rhombohedral Ir1 K1 Se2 in R$\bar{3}$m, no. 166 / N12-SX / electron effective mass: 0.34 electron masses
monoclinic Ge1 Te6 Ti1 in C2/m, no. 12, isolated sheet, 1 layer / rev-vdW-DF2 / electron affinity: 4.55 eV
monoclinic Au1 La1 O3 in P2$_1$/m, no. 11, neutral v$_{\mathrm{O}}$ (4-fold site), 30-atom cell, from the pure elements / r²SCAN+D4 (remark: doubtful: it includes the strain energy of another functional's geometry) / formation energy: 2.70 eV
trigonal ordered In$_{0.25}$Al$_{0.75}$P$_{0.25}$As$_{0.75}$ in P3m1, no. 156, neutral v$_{\mathrm{As}}$ (site 4 of 6), 48-atom cell, from the pure elements / DFT-HSE06 (remark: doubtful: it includes the strain energy of another functional's geometry) / formation energy: 4.72 eV
tetragonal Cu2 Ge4 Nb1 V1 in P4mm, no. 99, Mo$_{\mathrm{V}}$, 1 in 4 / DFT-r2SCAN / lattice constant a: 3.643 Å / lattice constant c: 8.807 Å / mean distance from the doped site to its 12 nearest neighbours: 2.785 Å / change in volume per atom: 0.470 %
monoclinic Mg1 S1 Se2 Te3 Zn5 in Pm, no. 6 / DFT-r2SCAN / formation energy: -0.78 eV per atom
tetragonal Cs2 F4 Hg1 in I4/mmm, no. 139 / DFT-HSE06 / calculated band gap: 3.80 eV
Sc2Fe3Ir in R-3m, Ni substituting for Fe, 1 in 12 / DFT-r2SCAN / density of states within about 0.4 eV of the Fermi level: 0.546 states/eV per atom / spin polarisation near the Fermi level: -26.59 % / net spin moment of the cell: 24.92 μB / largest spin moment on one atom: 2.779 μB
tetragonal O8 Sn1 Zr3 in I$\bar{4}$2m, no. 121 / DFT-HSE06 / density: 6.382 g/cm³ / mean distance to the nearest neighbour: 2.031 Å / lattice constant a: 5.078 Å / lattice constant c: 10.50 Å / mean distance from Zr to its 4 nearest neighbours: 2.092 Å / mean distance from Sn to its 4 nearest neighbours: 1.968 Å
monoclinic iron thiochromite (FeCr$_2$S$_4$) in C2/m, no. 12, (001) surface, 15.3 Å film / DFT-PBEsol (remark: doubtful) / calculated band gap: 0.00 eV
U2SO3Cl4 in R3m / rVV10 / volume: 21.7 Å³ per atom
orthorhombic Mo3 Se8 V1 in Imm2, no. 44, neutral O$_{\mathrm{i}}$, 24-atom cell / r²SCAN+rVV10 / density of states within about 0.4 eV of the Fermi level: 0.082 states/eV per atom
modified-fluorite ruthenia, Ag$_{\mathrm{Ru}}$, 1 in 8 / DFT-HSE06 / density of states within about 0.4 eV of the Fermi level: 0.323 states/eV per atom
monoclinic As5 Ga5 In1 P1 in Pm, no. 6, neutral F$_{\mathrm{i}}$, 24-atom cell, from the pure elements / r²SCAN+D4 / formation energy: -1.85 eV
cubic ordered Zr$_{0.5}$Ti$_{0.5}$Zn$_2$ in F$\bar{4}$3m, no. 216, neutral Ti$_{\mathrm{Zr}}$, 24-atom cell / optB88-vdW / density of states within about 0.4 eV of the Fermi level: 0.703 states/eV per atom / spin polarisation near the Fermi level: -16.28 % / net spin moment of the cell: 8.722 μB / largest spin moment on one atom: 1.040 μB
monoclinic ordered In$_{0.2}$Ga$_{0.4}$Al$_{0.4}$Sb in Cm, no. 8, Si$_{\mathrm{Ga}}$ (site 1 of 2), 1 in 6 / rev-vdW-DF2 (remark: doubtful) / substitution energy: 1.02 eV